DFT results

r2SCAN meta-GGA predicts that ZnO (P63mc) has a √⟨u²⟩ per Cartesian component for Zn at 298 K of 0.088 Å and a √⟨u²⟩ per Cartesian component for O at 298 K of 0.085 Å. r2SCAN+rVV10 gives Ag2Ga2Te3Se (C2) a √⟨u²⟩ per Cartesian component for Ag at 298 K of 0.175 Å, a √⟨u²⟩ per Cartesian component for Ga at 298 K of 0.121 Å, a √⟨u²⟩ per Cartesian component for Te at 298 K of 0.125 Å and a √⟨u²⟩ per Cartesian component for Se at 298 K of 0.124 Å. r2SCAN meta-GGA predicts that MgIrF6 (P312) has a √⟨u²⟩ per Cartesian component for Mg at 298 K of 0.087 Å, a √⟨u²⟩ per Cartesian component for Ir at 298 K of 0.075 Å and a √⟨u²⟩ per Cartesian component for F at 298 K of 0.108 Å. r2SCAN meta-GGA gives Mg2ZnS3 (Cc) a √⟨u²⟩ per Cartesian component for Mg at 298 K of 0.109 Å, a √⟨u²⟩ per Cartesian component for Zn at 298 K of 0.108 Å and a √⟨u²⟩ per Cartesian component for S at 298 K of 0.100 Å. r2SCAN meta-GGA gives NaP (P212121) a √⟨u²⟩ per Cartesian component for Na at 298 K of 0.167 Å and a √⟨u²⟩ per Cartesian component for P at 298 K of 0.122 Å. r2SCAN meta-GGA predicts that alpha-Pb3V2O8 has a √⟨u²⟩ per Cartesian component for Pb at 298 K of 0.127 Å, a √⟨u²⟩ per Cartesian component for V at 298 K of 0.096 Å and a √⟨u²⟩ per Cartesian component for O at 298 K of 0.129 Å. r2SCAN meta-GGA gives Cu2CdSnSe2S2 (C2) a √⟨u²⟩ per Cartesian component for Cu at 298 K of 0.139 Å, a √⟨u²⟩ per Cartesian component for Cd at 298 K of 0.127 Å, a √⟨u²⟩ per Cartesian component for Sn at 298 K of 0.099 Å, a √⟨u²⟩ per Cartesian component for Se at 298 K of 0.106 Å and a √⟨u²⟩ per Cartesian component for S at 298 K of 0.106 Å. r2SCAN meta-GGA gives CdAl4As4Se (R3m) a √⟨u²⟩ per Cartesian component for Cd at 298 K of 0.131 Å, a √⟨u²⟩ per Cartesian component for Al at 298 K of 0.095 Å, a √⟨u²⟩ per Cartesian component for As at 298 K of 0.090 Å and a √⟨u²⟩ per Cartesian component for Se at 298 K of 0.111 Å. r2SCAN+rVV10 predicts that chalcopyrite MgSnAs2 (I-42d) has a √⟨u²⟩ per Cartesian component for Mg at 298 K of 0.122 Å, a √⟨u²⟩ per Cartesian component for Sn at 298 K of 0.105 Å and a √⟨u²⟩ per Cartesian component for As at 298 K of 0.107 Å. r2SCAN meta-GGA gives AgBS2 (P21) a √⟨u²⟩ per Cartesian component for Ag at 298 K of 0.187 Å, a √⟨u²⟩ per Cartesian component for B at 298 K of 0.120 Å and a √⟨u²⟩ per Cartesian component for S at 298 K of 0.139 Å. r2SCAN meta-GGA predicts that ZnMnSeS (R3m) has a √⟨u²⟩ per Cartesian component for Zn at 298 K of 0.118 Å, a √⟨u²⟩ per Cartesian component for Mn at 298 K of 0.118 Å, a √⟨u²⟩ per Cartesian component for Se at 298 K of 0.104 Å and a √⟨u²⟩ per Cartesian component for S at 298 K of 0.110 Å. r2SCAN+rVV10 predicts that GaGeAsS (P3m1) has a √⟨u²⟩ per Cartesian component for Ga at 298 K of 0.108 Å, a √⟨u²⟩ per Cartesian component for Ge at 298 K of 0.106 Å, a √⟨u²⟩ per Cartesian component for As at 298 K of 0.106 Å and a √⟨u²⟩ per Cartesian component for S at 298 K of 0.107 Å. r2SCAN+rVV10 gives CuIn2PSe2 (I-4m2) a √⟨u²⟩ per Cartesian component for Cu at 298 K of 0.142 Å, a √⟨u²⟩ per Cartesian component for In at 298 K of 0.113 Å, a √⟨u²⟩ per Cartesian component for P at 298 K of 0.108 Å and a √⟨u²⟩ per Cartesian component for Se at 298 K of 0.108 Å. r2SCAN meta-GGA predicts that CsReF6 (R-3) has a √⟨u²⟩ per Cartesian component for Cs at 298 K of 0.178 Å, a √⟨u²⟩ per Cartesian component for Re at 298 K of 0.155 Å and a √⟨u²⟩ per Cartesian component for F at 298 K of 0.214 Å. r2SCAN meta-GGA predicts that SrCu2SiS4 (I-42m) has a √⟨u²⟩ per Cartesian component for Sr at 298 K of 0.114 Å, a √⟨u²⟩ per Cartesian component for Cu at 298 K of 0.144 Å, a √⟨u²⟩ per Cartesian component for Si at 298 K of 0.088 Å and a √⟨u²⟩ per Cartesian component for S at 298 K of 0.102 Å. r2SCAN meta-GGA predicts that AgCd2AlO4 (I-42m) has a √⟨u²⟩ per Cartesian component for Ag at 298 K of 0.193 Å, a √⟨u²⟩ per Cartesian component for Cd at 298 K of 0.117 Å, a √⟨u²⟩ per Cartesian component for Al at 298 K of 0.095 Å and a √⟨u²⟩ per Cartesian component for O at 298 K of 0.115 Å. r2SCAN+rVV10 predicts that GaAl2Sb3 (Cc) has a √⟨u²⟩ per Cartesian component for Ga at 298 K of 0.105 Å, a √⟨u²⟩ per Cartesian component for Al at 298 K of 0.104 Å and a √⟨u²⟩ per Cartesian component for Sb at 298 K of 0.097 Å. r2SCAN meta-GGA predicts that BaSi7P10 (P1) has a √⟨u²⟩ per Cartesian component for Ba at 298 K of 0.120 Å, a √⟨u²⟩ per Cartesian component for Si at 298 K of 0.081 Å and a √⟨u²⟩ per Cartesian component for P at 298 K of 0.085 Å. r2SCAN+rVV10 predicts that Ga2AlAsTe3 (Cm) has a √⟨u²⟩ per Cartesian component for Ga at 298 K of 0.109 Å, a √⟨u²⟩ per Cartesian component for Al at 298 K of 0.105 Å, a √⟨u²⟩ per Cartesian component for As at 298 K of 0.097 Å and a √⟨u²⟩ per Cartesian component for Te at 298 K of 0.111 Å. r2SCAN meta-GGA predicts that Cu2ZnSiTe2Se2 (Fmm2) has a √⟨u²⟩ per Cartesian component for Cu at 298 K of 0.126 Å, a √⟨u²⟩ per Cartesian component for Zn at 298 K of 0.121 Å, a √⟨u²⟩ per Cartesian component for Si at 298 K of 0.092 Å, a √⟨u²⟩ per Cartesian component for Te at 298 K of 0.097 Å and a √⟨u²⟩ per Cartesian component for Se at 298 K of 0.097 Å. r2SCAN+U gives cubic SrNiO3 a √⟨u²⟩ per Cartesian component for Sr at 298 K of 0.082 Å, a √⟨u²⟩ per Cartesian component for Ni at 298 K of 0.062 Å and a √⟨u²⟩ per Cartesian component for O at 298 K of 0.120 Å. r2SCAN meta-GGA gives LaRhSbO6 (P312) a √⟨u²⟩ per Cartesian component for La at 298 K of 0.080 Å, a √⟨u²⟩ per Cartesian component for Rh at 298 K of 0.062 Å, a √⟨u²⟩ per Cartesian component for Sb at 298 K of 0.064 Å and a √⟨u²⟩ per Cartesian component for O at 298 K of 0.088 Å. r2SCAN meta-GGA gives MgBeSe2 (Cm) a √⟨u²⟩ per Cartesian component for Mg at 298 K of 0.110 Å, a √⟨u²⟩ per Cartesian component for Be at 298 K of 0.105 Å and a √⟨u²⟩ per Cartesian component for Se at 298 K of 0.094 Å. r2SCAN+U+rVV10 gives O1-NiO2 (P-3m1) a √⟨u²⟩ per Cartesian component for Ni at 298 K of 0.065 Å and a √⟨u²⟩ per Cartesian component for O at 298 K of 0.076 Å.